Calculated properties

Ti2GaN, (11-20) film, about 9 Å thick (on the ordered crystal's own axes), with Fe for the outermost Ti / HSE06 / D(E) averaged from about 0.2 eV below to about 0.2 eV above EF 0.252 states/eV per atom / electron spin polarization in an energy window around EF -5.47 % / largest atomic spin magnetic moment 2.737 Bohr magnetons
VCu2 in P6/mmm, (10-10) surface, 17.9 Å film / r²SCAN+rVV10 / D(E) averaged from about 0.2 eV below to about 0.2 eV above EF 0.697 states/eV per atom
B19 WIr(001), 9.6 Å film / LDA (VWN) / D(E) averaged from about 0.2 eV below to about 0.2 eV above EF 0.860 states/eV per atom
CoPdNi2(11-20) in R3m, no. 160, 5.1 Å film / PBEsol / D(E) averaged from about 0.2 eV below to about 0.2 eV above EF 1.426 states/eV per atom / electron spin polarization in an energy window around EF -75.14 % / largest atomic spin magnetic moment 1.978 Bohr magnetons
Y3RhPd2InSn2 in Amm2, no. 38 / HSE06 / D(E) averaged from about 0.2 eV below to about 0.2 eV above EF 0.377 states/eV per atom
RhPt2Ga2 in P-3m1 / r²SCAN+SOC / D(E) averaged from about 0.2 eV below to about 0.2 eV above EF 0.211 states/eV per atom
V3W2Mo3 in Immm, (100) surface, 4.6 Å film / AM05 / D(E) averaged from about 0.2 eV below to about 0.2 eV above EF 1.255 states/eV per atom
Ag8Cu(010) in P-1, no. 2, 9.7 Å film / HSE06 (remark: doubtful) / D(E) averaged from about 0.2 eV below to about 0.2 eV above EF 0.278 states/eV per atom
Sc2Co2Zn, (100) film, about 10 Å thick (on the ordered crystal's own axes), with Fe for the outermost Co / HSE06 / D(E) averaged from about 0.2 eV below to about 0.2 eV above EF 0.397 states/eV per atom / electron spin polarization in an energy window around EF 0.71 % / largest atomic spin magnetic moment 2.691 Bohr magnetons
Co3PtPd2(100) in C2/m, no. 12, 10.9 Å film / HSE12s / D(E) averaged from about 0.2 eV below to about 0.2 eV above EF 0.337 states/eV per atom / electron spin polarization in an energy window around EF -23.14 % / largest atomic spin magnetic moment 2.593 Bohr magnetons
TiIrZn2 in P21/m, no. 11 / LDA / D(E) averaged from about 0.2 eV below to about 0.2 eV above EF 0.424 states/eV per atom
Fe2CoNi3(11-20) in P-3m1, no. 164, 3.7 Å film / PBEsol / D(E) averaged from about 0.2 eV below to about 0.2 eV above EF 1.272 states/eV per atom / electron spin polarization in an energy window around EF -71.67 % / largest atomic spin magnetic moment 2.915 Bohr magnetons
SrNiGeN(100) in P4/nmm, no. 129, 7.5 Å film / PBEsol / D(E) averaged from about 0.2 eV below to about 0.2 eV above EF 0.240 states/eV per atom
BaTaSe3(10-10) in P63/mmc, no. 194, 12.3 Å film / PBEsol / D(E) averaged from about 0.2 eV below to about 0.2 eV above EF 0.377 states/eV per atom
W5Ag3 in Immm, no. 71 / PBEsol / D(E) averaged from about 0.2 eV below to about 0.2 eV above EF 0.651 states/eV per atom
MnNiSn in F-43m, no. 216 / r2SCAN / D(E) averaged from about 0.2 eV below to about 0.2 eV above EF 0.598 states/eV per atom / Fermi velocity averaged over the Fermi surface 5.722 10⁵ m/s / electron spin polarization in an energy window around EF -15.90 % / largest atomic spin magnetic moment 3.921 Bohr magnetons
CrB-type HfAl in Cmcm / vdW-DF-cx / D(E) averaged from about 0.2 eV below to about 0.2 eV above EF 0.587 states/eV per atom / Fermi velocity averaged over the Fermi surface 4.610 10⁵ m/s
NpNi2Ge2(100) in I4/mmm, no. 139, 6.0 Å film / SOGGA (remark: not the ground state) / D(E) averaged from about 0.2 eV below to about 0.2 eV above EF 1.978 states/eV per atom / electron spin polarization in an energy window around EF 67.33 % / largest atomic spin magnetic moment 3.977 Bohr magnetons
LaYGa2 in P4/mmm, (110) surface, 20.5 Å film / optB88-vdW / D(E) averaged from about 0.2 eV below to about 0.2 eV above EF 0.566 states/eV per atom
La6In2N, (111) film, about 12 Å thick (on the ordered crystal's own axes), with Ga for the outermost In / HSE06 / D(E) averaged from about 0.2 eV below to about 0.2 eV above EF 0.846 states/eV per atom
Cr3CoTe8 in C2/m, no. 12, sheet, 2 layers / rVV10 / D(E) averaged from about 0.2 eV below to about 0.2 eV above EF 0.621 states/eV per atom / electron spin polarization in an energy window around EF 23.79 % / largest atomic spin magnetic moment 2.739 Bohr magnetons
CrTiCN(110) in P4mm, no. 99, 10.4 Å film / PBEsol (remark: doubtful) / D(E) averaged from about 0.2 eV below to about 0.2 eV above EF 0.482 states/eV per atom / electron spin polarization in an energy window around EF -3.39 % / largest atomic spin magnetic moment 1.980 Bohr magnetons
CoSe2 in C2/m / HSE06 / D(E) averaged from about 0.2 eV below to about 0.2 eV above EF 0.180 states/eV per atom
Ti3Nb2Al2(0001) in R-3m, no. 166, 6.7 Å film / GAM / D(E) averaged from about 0.2 eV below to about 0.2 eV above EF 1.567 states/eV per atom
AuAsTe(001) in C2/m, no. 12, 11.8 Å film / WC (remark: doubtful) / D(E) averaged from about 0.2 eV below to about 0.2 eV above EF 0.354 states/eV per atom
La2YNi2B2N3(100) in I4/mmm, no. 139, 3.6 Å film / vdW-DF2 (remark: doubtful) / D(E) averaged from about 0.2 eV below to about 0.2 eV above EF 0.450 states/eV per atom
Ta2Rh2In in I4/mmm, (101) surface, 9.3 Å film / HSE06 / D(E) averaged from about 0.2 eV below to about 0.2 eV above EF 0.573 states/eV per atom
Hf3CoGa3 in C2/m, (100) surface, 9.3 Å film / r²SCAN+rVV10 / D(E) averaged from about 0.2 eV below to about 0.2 eV above EF 0.624 states/eV per atom
In3SbTe2 (IST) in Immm, no. 71, (100) face, 6.5 Å film / r²SCAN+SOC / D(E) averaged from about 0.2 eV below to about 0.2 eV above EF 0.507 states/eV per atom
Ti2NbCN2 in I4/mmm, (110) surface, 8.6 Å film / r²SCAN-L / D(E) averaged from about 0.2 eV below to about 0.2 eV above EF 0.455 states/eV per atom
Zr4CN3 in P-3m1, (11-20) surface, 8.0 Å film / HSE12 / D(E) averaged from about 0.2 eV below to about 0.2 eV above EF 0.383 states/eV per atom
Ti3Ni2(110) in P4/mmm, no. 123, 6.3 Å film / HSE06 (remark: doubtful) / D(E) averaged from about 0.2 eV below to about 0.2 eV above EF 0.660 states/eV per atom